compound  case  method  remark  E_TS − E(separately adsorbed products) [eV]  E_a,app (from the gas-phase reactant) [eV]
SiH₂I₂* → SiHI₂* + H* on Ni-precovered, Si-terminated NiSi₂(111) (15.6 Ni/nm²)  periodic surface cell of 1.15 square nanometres  r²SCAN+rVV10//rev-vdW-DF2  the same calculation in rev-vdW-DF2 missed its lab check on clean surfaces' barriers  0.18  -2.99